Simulation summary

* clean vicinal Si(001)-2×1 with rebonded SB steps, reaction GeH4(g) → GeH3* + H* (dissociative adsorption) at two neighbouring rebonded atoms at a step's foot (bare Si and bare Si), 4.73 nm² surface cell: r2SCAN+rVV10 (remark: the steps were kept buckled, though a level form with spins is lower in some methods) TS distance between the Ge and Si atoms that become bonded 3.21 Å, TS distance between the H and Si atoms that become bonded 1.74 Å, transition-state interatomic distance of the Ge–H bond broken in the reaction 1.72 Å, ν$_i$(TS), lower bound 86 1/cm